Calculations on orthorhombic CaIn4Ir [Cmcm, orthorhombic] with r²SCAN yield a ΔH_f of -0.44 eV/atom.